Computed values

Q: What does r2SCAN give for a 2D form of GaSe?
A: The ionization energy is 6.04 eV.

Task: estimate the PET-OMAD-S (machine-learned potential) result for ScTaMo2 (P2/m) (+1% biaxial strain in the (001) plane).
Answer: strain-induced change in total energy 2.477 meV atom⁻¹ and average in-plane stress (tensile positive) 2.270 GPa

Q: What does r2SCAN give for Ni$_{2}$SiAl (P4/mmm, no. 123) (on the lattice of Ni2GaAl)?
A: The density of states within about 0.2 eV of the Fermi energy is 0.273 states/eV per atom, the mean Fermi velocity ⟨v$_{F}$⟩ is 8.080 10⁵ m/s and the largest on-site spin moment is 0.000 Bohr magnetons.

Task: estimate the PBEsol result for cubic Mg$_{2}$Ge.
Answer: volume 21.5 Å³ per atom